{"formula": "monoclinic Sn2Zn2Ba3", "sg": "C2/m", "case": "Y substituting for Ba (8-fold site), 1 out of 12", "xc": "HSE", "remark": "doubtful: it includes the strain energy of another functional's geometry", "substitutional energy [eV]": 0.21}
{"formula": "triclinic Nb2AlTiC4", "sg": "P-1", "case": "neutral vacancy on the Ti sublattice, calculated in a cell of 32 atoms", "xc": "r2SCAN+D3(BJ)-ATM", "electronic density of states near the Fermi level (within about 0.4 eV) [states/eV per atom]": 0.249}
{"formula": "Ti6C5", "sg": "C2/m", "case": "(110) surface, 4.4 Å film", "xc": "r²SCAN", "E_surf [J m⁻²]": 3.04}
{"formula": "trigonal BiNiTe", "sg": "P3m1", "case": "Sb substituting for Bi, 1 out of 9", "xc": "HSE", "substitutional energy [eV]": -0.07}
{"formula": "WFePt2", "sg": "P4/mmm", "case": "(110) surface, 7.7 Å film", "xc": "r2SCAN+rVV10", "remark": "doubtful: it includes the strain energy of another functional's geometry", "E_surf [J m⁻²]": 3.05}
{"formula": "tetragonal Ga2CuPtCa", "sg": "I-4m2", "case": "(100)-oriented surface, d_slab = 6.2 Å", "xc": "GGA-PBEsol", "vacuum work function [eV]": 3.73}
{"formula": "trigonal SrBaLi2Sb2", "sg": "P-3m1", "case": "(11-20)-oriented surface, d_slab = 4.8 Å", "xc": "GGA-PBEsol", "E_surf [J m⁻²]": 0.59}
{"formula": "stannite CdCu2SiTe4", "sg": "I-42m", "case": "Sb substituting for Cu, 1 out of 8", "xc": "r²SCAN", "a-axis lattice constant [Å]": 6.187, "length of lattice vector c [Å]": 12.01, "average nearest-neighbor distance at the 4-coordinate dopant site [Å]": 2.968, "ΔV/V (per-atom volumes) [%]": 2.597}
{"formula": "monoclinic ZnLu2O4", "sg": "C2/m", "case": "Al substituting for Zn, 1 out of 4", "xc": "HSE", "a-axis lattice constant [Å]": 13.10, "cell parameter along the b axis [Å]": 3.529, "length of lattice vector c [Å]": 9.467, "average nearest-neighbor distance at the 2-coordinate dopant site [Å]": 1.747, "ΔV/V (per-atom volumes) [%]": 0.150}
{"formula": "hexagonal IrV3Zr2", "sg": "P63/mmc", "xc": "DFT-LDA", "electronic density of states near the Fermi level (within about 0.4 eV) [states/eV per atom]": 1.087}
{"formula": "orthorhombic Au4K4SeS7", "sg": "Imm2", "xc": "MACE-MPA-0 (machine-learned potential)", "maximum zone-centre vibrational frequency of the computational cell [1/cm]": 303.9, "energy of mixing ΔE_mix (reference states: KAuSe2 and KAuS2, both in space group P4/mbm) [meV atom⁻¹]": 0.028}
{"formula": "rhombohedral AuOCl (gold oxychloride)", "sg": "R-3", "case": "H substituting for O, 1 out of 12", "xc": "r²SCAN", "substitutional energy [eV]": 1.48}